Simulation summary

Compound	Space group	System	Functional	Remark	Result
ordered Mg$_{0.125}$Zn$_{0.875}$Se	F$\bar{4}$3m	$\mathrm{Sb_{Se}}$, ordered alloy, 16e site, CN = 4 (Zn), mean bond 2.47 Å	DD-RSH-CAM	a charge may not be stable; this method missed its lab check	(3+/2+) level relative to the valence band maximum 0.32 eV; (3+/2+) level's depth below the conduction band minimum 2.88 eV; (2+/+) level relative to the valence band maximum 0.45 eV; (2+/+) level's depth below the conduction band minimum 2.75 eV
one C-for-Al substitution 5.7 Å deep in NiAl(100) with Al termination	-	C moves off-site on relaxation	r²SCAN+rVV10 on rescaled rev-vdW-DF2 geometries	the same calculation in rev-vdW-DF2 missed its lab check on pure metals; the clean slab may be magnetic; a host atom moved far off its site; metastable, as a structure with a displaced host atom lies lower	formation energy of substitutional C at the Al site with respect to CH$_{4}$(g) − 2 H$_{2}$(g) and Al(s) 5.68 eV
Ni	Fm$\bar{3}$m	freestanding 1.21-nm-thick (100)-oriented thin film, 7 atomic layers thick, [001] transport direction, T = 300 K	r²SCAN on rescaled PBEsol geometries	not checked against measurements	width-normalised ballistic conductance for a chemical potential shift of -0.2 eV 21.9 G₀/nm; width-normalised ballistic conductance for a chemical potential shift of -0.1 eV 23.2 G₀/nm; width-normalised ballistic conductance for a chemical potential shift of +0.1 eV 25.6 G₀/nm; width-normalised ballistic conductance for a chemical potential shift of +0.2 eV 23.2 G₀/nm
N adsorbed on Ge(110):H, one H per top Ge atom	-	adsorbate surface density 0.74 × 10¹⁸ m⁻²	r²SCAN+rVV10	at best metastable, as a reacted form is lower in r2SCAN+rVV10; a bond of the surface opens	E$_{def}$,surf 3.07 eV; interaction energy of the deformed adsorbate and surface -5.94 eV; non-local van der Waals contribution to the adsorption energy -0.09 eV; change in zero-point energy upon adsorption 0.10 eV; top harmonic vibrational wavenumber of the adsorbate 777 cm⁻¹
amorphous indium gallium oxide with an atomic In:Ga ratio of 1:2	-	O atom (bonded to 1 In and 2 Ga; 3.44 Å from the defect) at interstitial H (charge +1; as a hydroxyl; nearest metals Ga at 2.4 Å, Ga at 2.4 Å, Ga at 3.0 Å, Ga at 3.1 Å and In at 3.4 Å)	LAK on r²SCAN geometries	such values missed their lab check; a learned potential made the glass	¹⁷O QCC (C_Q) -4.88 MHz
amorphous indium zinc oxide with an atomic In:Zn ratio of 5:1	-	In atom (neighbours O at 2.06, 2.10, 2.14, 2.17 and 2.50 Å; nearest metal In at 3.15 Å; 2.62 Å from the defect) at interstitial H (charge +1; as a hydroxyl; nearest metals Zn at 2.4 Å, In at 2.6 Å, In at 2.7 Å, In at 3.0 Å and In at 3.1 Å)	HSE06 on r²SCAN geometries	such values missed their lab check, which had only other elements; a learned potential made the glass; the sign means little, as η is near 1	C_Q(¹¹⁵In) 281 MHz; EFG tensor asymmetry 1
Zn and Zr co-doped wurtzite Al$_{0.75}$Sc$_{0.25}$N (2.08% and 2.08% of cation sites, respectively)	-	fully relaxed, one Al$_{34}$Sc$_{12}$ZrZnN$_{48}$ SQS, uniform switching through the layered hexagonal (P6_3/mmc) structure	r²SCAN+rVV10	-	transition-state volume per cation 21.62 Å3; axial ratio c/a at the transition state 1.288; computed VBM–CBM gap (at the transition state) 2.29 eV
α-quartz SiO2	P3221	Hg on Si's site, charge +1, spin 3/2, about C1 symmetry, nucleus: O with 1 Si at 1.67 Å, with the most spin, mean of 2 alike	PBEsol on HSE06 geometries	a lower, rearranged state exists; the ground state is unsure	¹⁷O Fermi contact term -9.42 MHz; anisotropic ¹⁷O hyperfine coupling constant b (A∥ = a + 2b) -26.1 MHz; ¹⁷O NQCC -8.22 MHz; Voronoi spin population of the atom 0.806 electrons
4H-SiC	-	$\mathrm{S_{C}}$–$\mathrm{Ti_{Si}}$ center, 4H polytype, charge 0, spin 1, on the quasi-cubic site of C and the quasi-cubic site of Si, about C3v symmetry, nucleus: S with 3 Si at 2.16 to 2.17 Å and 1 Ti at 2.31 Å, part of the defect, 2.31 Å from the atom with the most spin	PBEsol on HSE06 geometries	the isotropic part lacks core polarization	isotropic ³³S hyperfine constant -9.55 MHz; ³³S axial hyperfine coupling constant b (where A∥ = a + 2b) -0.09 MHz
ZnInGaO4	R3m	Ca on In's site, ordered model, charge -1, no free-carrier scattering, 1e20 defects/cm³	r²SCAN + T-matrix and Boltzmann transport	this method missed its lab check on dopants that give free carriers; the defect's scattering is probably a little low; the real, disordered material conducts heat much less well	lattice thermal conductivity along the c axis at 300 K 16.4 W/(m K)
SiH3SiH2SiH2 adsorbed on Ni/Si-terminated NiSi(111) precovered with 2.6 PF3 per nm²	-	1.16 nm² cell	RPBE//rev-vdW-DF2	the same calculation in rev-vdW-DF2 missed its lab check on clean surfaces	ΔE$_{form}$ (ref. SiH$_{4}$(g) and H$_{2}$(g)) 0.39 eV; adsorption energy penalty vs. the clean surface (positive = weaker binding) 0.51 eV
clean silicon (001) 2×1 surface with one arsenic atom just beneath the site	-	reaction SiH2Cl2(g) → SiHCl2* + H* (dissociative adsorption) at the two atoms of one dimer (bare Si and bare Si), periodic surface cell, 2.36 nm²	rev-vdW-DF2//r²SCAN+rVV10	not checked against measurements	precursor-state adsorption energy before reaction (negative = bound) -0.41 eV
OH-terminated amorphous HfO$_{2}$ (6.7 OH nm⁻²)	-	N atom (bonded to 2 C and Ta, and to Hf of the surface) of intact adsorbed Ta(NMe2)5, adsorbed at a surface density of 0.84 × 10¹⁴ per cm²	r²SCAN ΔSCF on r²SCAN+rVV10 geometries	not checked against measurements; one small patch, and a learned potential made the glass; a bond of the surface opens	N 1s binding energy shift with respect to N bonded to 2 C and Ta in gaseous pentakis(dimethylamido)tantalum, average of 5 such atoms -0.29 eV; ΔE$_{IS}$(N 1s) relative to N bonded to 2 C and Ta in gaseous Ta(NMe2)5, averaged over 5 such atoms 0.53 eV; relaxation contribution to the N 1s BE shift relative to N bonded to 2 C and Ta in the free Ta(NMe2)5 molecule, a mean over 5 such atoms -0.82 eV
first TS of HF$_{2}$⁻ cleaving the Ti–O bond of Ti(OH)$_{3}$–OTi(OH)$_{3}$, a TiO$_{2}$ cluster, with NH$_{4}$⁺ present, in aqueous solution	-	3 further explicit waters, etchant at 1 mol/L, its parts already together, a path on which the metal first binds the new group; at this point: Ti-F forms and H transfer	B3LYP-D4/C-PCM	-	distance between the central Ti and the leaving O 1.758 Å; absolute value of the imaginary frequency 80 cm⁻¹; interatomic distance r(Ti-F) for the developing bond 2.557 Å; angle of the bond being formed to the leaving-group bond 75 degrees
GaN	-	$\mathrm{Ru_{Ga}}$, charge 0, spin 1/2, about Cs symmetry, nucleus: Ga with 4 N at 1.91 to 1.95 Å, 3.25 Å from the atom with the most spin, mean of 2 alike	DFT-HSE06	the isotropic part lacks core polarization	⁶⁹Ga A-tensor eigenvalue of least magnitude 18.3 MHz; middle principal value of A(⁶⁹Ga) by magnitude 20.1 MHz; gallium-69 hyperfine parameter along the principal axis of strongest coupling 27.9 MHz
Cl-covered Ta(110) at a coverage of 13.0 Cl atoms/nm², starting from the clean surface	-	reaction HCl(g) → Cl(surface) + 1/2 H2(g), 0.92 nm^2 surface supercell	rev-vdW-DF2//r²SCAN+rVV10	r2SCAN+rVV10 missed its lab check	average reaction energy from zero to this coverage -1.75 eV
amorphous indium zinc oxide with an atomic In:Zn ratio of 1:1	-	O atom (bonded to 2 In and 2 Zn; 3.53 Å from the defect) at an O vacancy (charge +2; the missing O was bonded to 1 In and 2 Zn; nearest metals Zn at 2.0 Å, In at 2.1 Å, Zn at 2.4 Å, Zn at 3.4 Å and Zn at 3.4 Å)	DFT-r2SCAN	such values missed their lab check; a learned potential made the glass; includes a lasting rearrangement of the glass	¹⁷O QCC (C_Q) -3.28 MHz; EFG tensor asymmetry 0.89
amorphous In-Ga-Zn oxide (In:Ga:Zn = 1:3:2)	-	O atom (neighbours Ga at 1.84 Å (which has 4 O), Ga at 1.88 Å (5 O), In at 2.17 Å (5 O)), defect-free, quenched sample 7, 1 eV broadening, energy scale calibrated to ZnO's measured peak	r²SCAN with a full core hole	not checked against measurements; a learned potential made the glass	O K-edge XANES peak height (absolute cross section, peak 1 of 3) 1.02 Mb; cross section at the 2nd of 3 maxima in the O K-edge NEXAFS 1.04 Mb; σ$_{peak}$ (O K-edge XAS, peak 3 of 3) 0.61 Mb
amorphous indium gallium oxide with an atomic In:Ga ratio of 2:1	-	In atom (bonded to 5 O and 1 H; to 6 O without the defect; 2.16 Å from the defect) at an O vacancy holding one H (charge +1; as H on metal; the missing O was bonded to 2 In and 2 Ga; nearest metals Ga at 2.0 Å, In at 2.0 Å, In at 2.2 Å, Ga at 2.5 Å and Ga at 3.7 Å)	LAK on r²SCAN geometries	such values missed their lab check, which had only other elements; a learned potential made the glass	C_Q(¹¹⁵In) -184 MHz
the reaction SiH(CH3)3* → Si(CH3)3* + H* on Ir(111) precovered with 1.9 hfac per nm²	-	1.61 nm² cell, hfac: hexafluoroacetylacetonate	optB88-vdW//rev-vdW-DF2	the same calculation in rev-vdW-DF2 missed its lab check on clean surfaces' barriers	activation energy (E$_{a}$) relative to the adsorbed reactant state 0.04 eV
monoclinic ZrO$_{2}$	P2$_{1}$/c	$\mathrm{La_{Zr}}$–$\mathrm{H_{i}}$ center, charge +1, spin 1/2, about C1 symmetry, nucleus: Zr with 7 O at 2.03 to 2.32 Å, 3.95 Å from the atom with the most spin	DD-PBE0 on HSE06 geometries	a lower, rearranged state exists; the isotropic part lacks core polarization	axial hyperfine parameter b of ⁹¹Zr (defined by A∥ = a + 2b) -4.06 MHz
Si	-	$\mathrm{Se_{Si}}$–$\mathrm{Cl_{i}}$ center, μ$_{tot}$(q = +1) = 0 μB, μ$_{tot}$(q = 0) = 1 μB	HISS	it has rearranged away from the named sites; depends on the cell's size; such values missed their lab check	luminescence band width at 0 K for capture of a hole by the defect with charge 0 0.06 eV
IrSi	Pnma	Cu migration by the vacancy mechanism, on Ir's site, paired with a vacancy of Ir, axes b < a < c	DFT-r2SCAN	-	net atomic charge of Cu from Bader analysis, lowest-energy state 0.10 e; magnetic moment of Cu in the lowest-energy state 0 Bohr magnetons; ground-state relaxation volume -5.0 Å3; shortest Cu-Si distance in the lowest-energy state 2.43 Å; shortest Cu-Ir distance in the lowest-energy state 2.72 Å
bare anatase TiO2(001)	-	etch step CH2F2(g) → CH2 (on 2 O) + 2 F (each on 1 Ti), with the surface's Ti-O and Ti-O parted (CH2F2 breaking its C-F bond), 1.28 nm² cell	HSE06-D3(BJ)//r²SCAN+rVV10	not checked against measurements; the surface is metastable, as it has a lower form	adsorption energy of the unreacted molecule (negative = exothermic) -0.57 eV; E(product) − E(separated reactants) -4.50 eV